DFT results

With r2SCAN, we obtain for the Si vacancy on the Pd-terminated (101̄1) surface of Fe₂P-type Pd₂Si (without reconstruction, thermodynamically most stable termination) (remark: not checked against measurements; a lower form of the defect may exist; the crystal distorts easily, so it may depend on the cell) an effective formation energy (against the bulk, stoichiometric crystal at 300 °C) of 0.53 eV.
Calculations on an O atom (bonded to 1 In, 1 Ga and 2 Zn; 3.69 Å from the defect) at interstitial H (charge +1; as a hydroxyl; nearest metals Ga at 2.5 Å, Zn at 2.6 Å, In at 2.7 Å, Zn at 2.8 Å and In at 3.0 Å) in amorphous 2:1:1 indium-gallium-zinc oxide with r2SCAN (remark: such values missed their lab check; a learned potential made the glass; includes a lasting rearrangement of the glass) yield a quadrupole coupling C_Q of ¹⁷O of 3.93 MHz and a field-gradient asymmetry η of 0.60.
With r2SCAN-D4//ωB97X-D3(BJ), we obtain for the gas-phase abstraction Rh(acac)(cod) + OH → Rh(cyclo[CH2CH2CHCHCH2CHCHCH])(acac) + H2O (acac: acetylacetonate, cod: 1,5-cyclooctadiene) (remark: the same calculation in ωB97M-V missed its lab check on activation energies) an activation enthalpy at 298 K (from separated reactants, doublet path) of -54.3 kJ/mol.
Calculations on an isolated pair of neutral Sb and Lu atoms (lowest electronic state found, spin-unrestricted) with scalar-relativistic r2SCAN yield an expectation value of S² (0.4 Å apart) of 0.00, an expectation value of S² (0.45 Å apart) of 0.00, an expectation value of S² (0.5 Å apart) of 2.01, an expectation value of S² (0.6 Å apart) of 2.02, an expectation value of S² (0.7 Å apart) of 2.01 and an expectation value of S² (0.8 Å apart) of 2.01.
Calculations on an In atom (neighbours O at 2.07, 2.15, 2.16, 2.24 and 2.38 Å; nearest metal Zn at 3.00 Å; 4.3 Å from the defect) at an O vacancy (charge +1; the missing O was bonded to 3 In and 1 Zn; nearest metals In at 2.1 Å, Zn at 2.2 Å, In at 2.6 Å, In at 3.1 Å and In at 3.3 Å) in InGaZnO₄ quenched into the amorphous state at 3 K ps⁻¹ with HSE06 on r2SCAN geometries (remark: not checked against measurements; a learned potential made the glass; it may ionize in a larger cell; this method's Ga and In couplings were 30 to 70% too small in two measured radicals; the isotropic part lacks core polarization; this form is never the stable one in HSE06) yield an isotropic ¹¹⁵In hyperfine coupling of 232 MHz, a principal ¹¹⁵In hyperfine value (smallest in size) of 231 MHz, a principal ¹¹⁵In hyperfine value (middle in size) of 231 MHz and a principal ¹¹⁵In hyperfine value (largest in size) of 233 MHz.
Calculations on a neutral He atom interacting with a neutral Mo atom in vacuum (lowest-lying electronic state obtained) with scalar-relativistic r2SCAN yield an energy of the next electron configuration found above the lowest (0.3 Å apart) of 0.66 eV, an energy of the next electron configuration found above the lowest (0.35 Å apart) of 0.50 eV, an energy of the next electron configuration found above the lowest (0.4 Å apart) of 0.17 eV, an energy of the next electron configuration found above the lowest (0.45 Å apart) of 0.09 eV, an energy of the next electron configuration found above the lowest (0.5 Å apart) of 0.27 eV and an energy of the next electron configuration found above the lowest (0.6 Å apart) of 0.41 eV.
Calculations on the reaction RuOF2* → RuF2* + O* on Ru(0001) with optB88-vdW//rev-vdW-DF2 (remark: the same calculation in rev-vdW-DF2 missed its lab check; further bonds break past the saddle) yield an activation barrier from the adsorbed reactant of 0.33 eV and an energy of the transition state relative to the gas-phase reactant of -3.86 eV.
With ωB97M-V//ωB97X-D3(BJ), we obtain for the gas-phase dissociation n-C3F7I → CF3CFCF2I + F (parent molecule: heptafluoro-1-iodopropane) (remark: not checked against measurements) a bond dissociation energy at 0 K of 4.92 eV.
Calculations on the reaction [C6H6N]* + Ru(tmm)(CO)3 → [C6H6N]Ru(tmm)(CO)2* + CO (Ru(tmm)(CO)3 = tricarbonyl(trimethylenemethane)ruthenium) at a full inhibitor layer of aniline (bound by aniline + OH* → C6H6N* + H2O; 4.5 per nm²), less one molecule per cell, on amorphous Al2O3 with 7.2 OH per nm² (1.11 nm² cell) with ωB97M-V//r2SCAN+rVV10 (remark: not checked against measurements; an unconfirmed saddle; one patch of a glass that a learned potential made; the slab has a lower form) yield a transition-state energy (relative to the separated reactants) of 1.03 eV and an activation barrier (from the adsorbed state) of 1.59 eV.
Calculations on a Ga dangling bond (back-bonds to two As and one O) near Al₂O₃ on In₀.₅Ga₀.₅As(001) with a cation-terminated surface (0.5 Å into the In0.5Ga0.5As from interface 2, the lower cation-terminated (001) face of In0.5Ga0.5As against Al2O3, total charge 0, reaction: among the atoms of Ga• + HF, a step that breaks In-As, In-F, Al-O and O-H and forms Ga-F, In-H and Al-F) with HISS (remark: one path at one site in one model; not checked against measurements) yield a reaction energy from separated reactants to separated products of 0.36 eV.
With HSE06 on r2SCAN+rVV10 geometries, we obtain for ZB Ga₀.₇₅Sc₀.₂₅N containing 8.33% yttrium (cation basis) (unstressed, disorder represented by a single Ga₃₂Sc₁₂Y₄N₄₈ quasirandom cell) (remark: not checked against measurements) a highest filled level relative to the wurtzite phase's (aligned at the anions) of -0.15 eV and a lowest empty level relative to the wurtzite phase's (aligned at the anions) of -0.20 eV.
Calculations on the gas-phase reaction RuO2 → RuO + O with PBE0-D3(BJ) (remark: not checked against measurements; spin-orbit coupling is treated only roughly) yield a reaction enthalpy at 298 K of 489.6 kJ/mol and a reaction entropy at 298 K and 1 bar of 133 J/(mol K).
Calculations on V_O with added S near the a-SiO₂/a-InGaZnO₄ interface (model 2) (at a depth of 6.6 Å in amorphous InGaZnO₄ from interface 1) with HISS (remark: one site in one model; a metastable level in HSE06; the glass itself may hold the carrier; the same calculation in HSE06 missed its lab check) yield a transition level above valence band of amorphous InGaZnO4 (+2/+1) of 3.00 eV.
With rev-vdW-DF2//r2SCAN+rVV10, we obtain for the etch reaction MgO(s) + 2 Htfac(g) → Mg(tfac)2(g) + H2O(g) (tfac = trifluoroacetylacetonate) of MgO(s) [Fm-3m] (remark: only r2SCAN+rVV10 has a lab check's verdict) an overall reaction energy per atom removed of 0.13 eV.
With rev-vdW-DF2 on r2SCAN+rVV10 geometries, we obtain for single K adatom on a free-standing pristine 1H-WSe₂ monolayer (remark: not checked against measurements) a barrier to pass through the sheet from where it lands of 8.25 eV.
With scalar-relativistic MP2, we obtain for an isolated pair of neutral Br and Zr atoms (lowest electronic state found, head-on collision, by centre-of-mass energy) (remark: not checked against measurements; less sure, as one determinant describes the pair poorly) a distance of closest approach (at 1 eV) of 1.858 Å.
Calculations on B on Zr's site in monoclinic ZrO2 [P21/c] (charge -1, B relaxed off the site, like an interstitial beside a vacancy) with r2SCAN yield a distance from B to O (the 6th to 7th nearest O among the neighbors of B and of its starting site) of 3.33 Å and a stretching force constant between B and O (the 6th to 7th nearest O among the neighbors of B and of its starting site) of -0.6 eV/Å².
With r2SCAN-D4//ωB97X-D3(BJ), we obtain for the removal of one chlorine atom from an isolated AuCl(NH₃) molecule to leave Au(NH₃) (remark: not checked against measurements) a bond dissociation energy at 0 K of 4.41 eV.
With r2SCAN on r2SCAN+rVV10 geometries, we obtain for intact adsorbed BCl3 on dimerized Si(100) (2×1) fully covered by OH/H pairs, one per dimer, with the OH groups in line along one side of the row (surface coverage 0.85 nm⁻²) (remark: at best metastable, as a reacted form is lower) a shift of the vacuum level by the adsorbate (relative to the adsorbate-free surface) of 0.86 eV.
Calculations on the reaction O-H* + TiBr4 → O-TiBr3* + HBr on amorphous SiO₂ with 4.1×10¹⁴ OH/cm² (1.45 nm² of surface per supercell) with optB88-vdW//r2SCAN+rVV10 (remark: not checked against measurements; one patch of a glass that a learned potential made; the slab has a lower form) yield a reaction energy (from the separated reactants to the adsorbed products) of -0.49 eV, a reaction energy (from the separated reactants to the separated products) of -0.16 eV and a desorption energy of the gaseous product of 0.33 eV.
Calculations on the reaction La* + 3 F* + 2 HCOOH(g) → La vacancy + LaF(HCOO)2(g) + 2 HF(g) at a top La atom (originally bonded to 9 F) on LaF₃ (0001) (periodic surface cell, 1.33 nm² in area) with ωB97M-V//r2SCAN+rVV10 (remark: r2SCAN+rVV10 missed its lab check on which materials etch) yield an overall reaction energy per atom removed of 6.16 eV.
Calculations on the reaction Ti(CH3CH(CH2)CH3)Br3* + H* → TiBr3* + CH3CH(CH3)CH3* on Al-terminated γ-TiAl(110) with harmonic transition-state theory on RPBE//rev-vdW-DF2 (remark: may include the slab's own magnetism; a much lower path may exist) yield a log10 of the backward rate constant in s⁻¹ (300 °C, per site at unit coverages) of -2.7.
With r2SCAN+rVV10, we obtain for a 5-layer stack of BN in Ab Bc Cb Bc Ab stacking (site letters run upward through the stack, cations lowercase and anions uppercase) (remark: not checked against measurements) a valence band maximum relative to the vacuum above (at K) of -6.093 eV, a share of the valence band maximum on layer 1 from the bottom of 50 %, a share of the valence band maximum on layer 2 from the bottom of 0.00 %, a share of the valence band maximum on layer 3 from the bottom of 0.00 %, a share of the valence band maximum on layer 4 from the bottom of 0.00 % and a share of the valence band maximum on layer 5 from the bottom of 50 %.
Calculations on a surface Mo atom (bonded to H and 10 Mo, and to Si of the adsorbate; 0.1 Å above the adsorbate-free surface's top heavy atom) beside reacted SiH2Cl2 (split into SiH2 (on Mo) and 2 × Cl (on Mo)) on clean Mo(110) (surface coverage 0.89 nm⁻²) with r2SCAN on r2SCAN+rVV10 geometries (remark: other products may be lower) yield a Bader charge of Mo (ground state) of 0.22 e and a Bader charge of Mo (with the core hole, counting its charge) of -0.27 e.
With optB88-vdW//rev-vdW-DF2, we obtain for dissociation of adsorbed CH₃N(CH₃)CHC(CH₂)O into adsorbed CH₃N(CH₂)CHC(CH₂)O and an adsorbed H atom on Ni-terminated δ-Ni₂Si(100) (axes b < a < c) (remark: the same calculation in rev-vdW-DF2 missed its lab check) an activation barrier from the adsorbed reactant of 1.08 eV.
With RPBE//rev-vdW-DF2, we obtain for Cl loss from SiCl₃CH₃* to give SiCl₂CH₃* and Cl* on the Si-terminated (210) facet of HfSi (axis convention b < c < a) an energy of the transition state relative to the gas-phase reactant of 0.58 eV.
With LDA, we obtain for indium and niobium co-doped tetragonal-phase ZrO₂ (P42/nmc), at 3.12% and 3.12% of cation sites, respectively (unstressed, disorder represented by a single Zr₃₀InNbO₆₄ quasirandom cell) (remark: not checked against measurements) a mean optical permittivity of 5.61.
With harmonic transition-state theory on RPBE//rev-vdW-DF2, we obtain for the reaction CH2CNC* → CH2C* + CN* on Ir(111) a log10 of the forward rate constant in s⁻¹ (200 °C) of 7.3, a log10 of the forward rate constant in s⁻¹ (300 °C) of 8.4, a log10 of the forward rate constant in s⁻¹ (400 °C) of 9.2 and a log10 of the backward rate constant in s⁻¹ (300 °C, per site at unit coverages) of 2.0.
With r2SCAN+rVV10, we obtain for the reaction PH2* → PH* + H* (decomposition of an adsorbed fragment; the group's H moves to a surface C atom that is bonded to its site) at two bonded surface atoms (Si-PH2 and bare C) on otherwise hydrogen-covered 4H-SiC(112̄0) (slab model with a 1.07 nm² lateral cell) a zero-point correction to the activation barrier of -0.10 eV and a zero-point correction to the reaction energy of 0.05 eV.
Calculations on the (102) surface of MoSi2 [I4/mmm] (outer planes as cut: Si/Si/Mo/Si at depths of 0.0/0.4/0.8/1.2 Å, axes: 3.2 × 3.2 × 7.9 Å) with r2SCAN+rVV10//rev-vdW-DF2 (remark: not checked against measurements) yield a surface energy (at mid-range chemical potentials) of 2.95 J/m².
With r2SCAN, we obtain for cerium-doped HfO₂ in the polar Pca2_1 phase, Ce on 12.5% of cation sites ((111) layer strained biaxially by 0%, random alloy modelled by a single Hf₂₈Ce₄O₆₄ SQS, no domain walls, long axis as 1 and polarization direction as 3, fluorite taken as the nonpolar reference) (remark: not checked against measurements) an elastic constant C44 of 89 GPa, an elastic constant C55 of 80 GPa and an elastic constant C66 of 118 GPa.
Calculations on a V_O center in rutile GeO₂ (most stable configuration of each charge state) with HSE06 (remark: not checked against measurements) yield a transition level above the valence band top at a hydrostatic volume change of -1.5% (+2/0) of 2.619 eV, a transition level above the valence band top at a hydrostatic volume change of +1.5% (+2/0) of 2.652 eV, a transition level above the valence band top at -2% biaxial strain in the (001) plane (+2/0) of 2.706 eV, a transition level above the valence band top at +2% biaxial strain in the (001) plane (+2/0) of 2.582 eV, a transition level above the valence band top at -1% strain under uniaxial stress along [100] (+2/0) of 2.653 eV and a transition level above the valence band top at +1% strain under uniaxial stress along [100] (+2/0) of 2.632 eV.